First-principles data

MoSi2-type AlAu₂(100) (11.7 Å film) was studied in DFT-LDA, where its work function equals 4.86 eV. The (100) surface of LaCu2InGe (space group P4/nmm) (4.3 Å film) was studied in r2SCAN meta-GGA, where its work function equals 3.96 eV. Within DFT (PBEsol), a (101) thin film of AgScAs₂ (about 11 Å thick (on the ordered crystal's own axes), with Pd for the outermost Ag) is found to have a work function of 3.80 eV. rhombohedral Zn₂Ir₃(10-11) (space group R-3m) (9.4 Å film) was studied in r2SCAN meta-GGA, where its work function equals 4.92 eV. A (0001) thin film of NiSe (about 8 Å thick, with S for the outermost Se) was studied in HSE06 hybrid DFT, where its work function equals 5.46 eV. tetragonal Al₃IrLa(100) (space group I4mm) (8.6 Å film) was studied in DFT (PBEsol), where its work function equals 3.88 eV. Within r2SCAN meta-GGA, tetragonal Pd₂Sc₃(100) (space group P4/mbm) (3.6 Å film) is found to have a work function of 3.51 eV. orthorhombic GaMg₂Ca₃(010) (space group Cmmm) (16.1 Å film) was studied in r²SCAN+SOC, where its work function equals 2.97 eV. monoclinic GaPd₆Ca₂(001) (space group C2/m) (17.6 Å film) was studied in HSE06 hybrid DFT, where its work function equals 4.75 eV. Within r²SCAN+SOC, tetragonal AuZr₈(100) (space group I4/mmm) (9.6 Å film) is found to have a work function of 3.42 eV. Within r2SCAN meta-GGA, cubic AlZnCuPd(110) (space group F-43m) (8.4 Å film) (remark: doubtful: the k-mesh, or the interpolation on it, may be too coarse) is found to have a work function of 4.76 eV. The (11-20) surface of Mg2Pd4AuBi (space group R-3m) (6.8 Å film) was studied in HSE06 hybrid DFT, where its work function equals 4.50 eV.